[BEEF-vdW] MoFeRh14 (#123), Ni_{Rh} center (site 2 of 5), sublattice concentration 1/28 (remark: doubtful: it includes the strain energy of another functional's geometry): ΔE_sub = -0.1 eV
[r2SCAN+D3(BJ)-ATM] NbAu2 (I4/mmm), W substituting for Nb, 1 in 9: average DOS within approximately ±0.4 eV of the Fermi level = 0.629 states/eV per atom
[DFT-HSE06] Pb2ZrNbO6 (#160), Ag_{Pb} center (site 1 of 2), sublattice concentration 1/8 (remark: doubtful): ΔE_sub = -0.6 eV
[DFT-r2SCAN] TiAl (titanium aluminide) (#156), neutral Al_{Ti} center (site 5 of 5), 40-atom simulation cell, Al-rich chemical potentials: energy of formation = 0.0 eV